Computed values

Ba$_{2}$TiSnO$_{6}$ (Fm$\bar{3}$m, no. 225), in the unit cell of Ba$_{2}$ZrSnO$_{6}$ by hybrid DFT (HSE06) → computed smallest direct gap 3.799 eV
Hf$_{3}$Co$_{3}$Ge$_{2}$Si (P$\bar{6}$, no. 174) by SevenNet-0 (machine-learned potential) → lowest zone-center optical phonon frequency (negative if imaginary) 77.61 cm-1
TlGaSSe (P3m1, no. 156), biaxial ε$_{∥}$ = +1.5%, (0001) plane by PBE+D3(BJ) → volume per atom 27 Å^3/atom
Pb$_{2}$ZrHfO$_{6}$ (Pmm2, no. 25), in the unit cell of Pb$_{2}$ZrTiO$_{6}$ by DFT-PBE → nearest-neighbor distance averaged over all atoms 2.097 Å, avg. NN distance at the Hf site (6 neighbors) 2.063 Å
Pb$_{2}$Si$_{4}$CGe$_{5}$ (P3m1, no. 156) by DFT (r2SCAN) → volume per atom 22 Å^3/atom
LaY$_{3}$O$_{6}$ (Pm, no. 6) by DFT (r2SCAN) → computed band gap 4.5 eV
fluorite-type SiO$_{2}$ (Fm$\bar{3}$m, no. 225) by CHGNet 0.3.0 (machine-learned potential) → E − E(P3121) 1162 meV atom⁻¹
W$_{2}$MoO$_{9}$ (Cmmm, no. 65) by DFT-PBEsol (remark: doubtful: it includes the strain energy of another functional's geometry) → ΔH$_{f}$ -2.2 eV/atom
Sr$_{2}$ZrPbO$_{6}$ (P4/mmm, no. 123), in the unit cell of Ba$_{2}$ZrPbO$_{6}$ by DFT-PBE (remark: doubtful) → lowest zone-center optical phonon frequency (negative if imaginary) -159.4 cm-1
ordered ZrGe$_{0.75}$Sn$_{0.25}$ (P3m1, no. 156), biaxial ε$_{∥}$ = +1.2%, (0001) plane by DFT-PBEsol → unit-cell edge length a 3.611 Å, lattice parameter c 15.30 Å, theoretical density 6.739 g/cm³, nearest-neighbor distance averaged over all atoms 2.695 Å, shortest bond length from Zr to its first coordination sphere 2.715 Å, longest Zr bond length in the first coordination shell 3.611 Å
Bi$_{4}$PO$_{4}$Cl (C2/m, no. 12) by DFT-PBE → hole effective mass (harmonic mean over directions) 0.574 m_0
InAl4N5 (R-3m) by AM05 → electron band mass 0.49 m_0
Li$_{2}$TaNbO$_{6}$ (R3, no. 146) by PET-OMat-S (machine-learned potential) → volume per atom 11 Å^3/atom
BaSrHfTiO$_{6}$ (P4/nmm, no. 129) by DFT-PBEsol (remark: doubtful) → hole effective mass (harmonic mean over directions) 1.207 m_0
CPb$_{3}$ (Pm, no. 6) by DFT-PBEsol → ΔH$_{f}$ 0.7 eV/atom
Sn$_{2}$CO (R$\bar{3}$m, no. 166) by DFT-PBE → ΔH$_{f}$ 0.3 eV/atom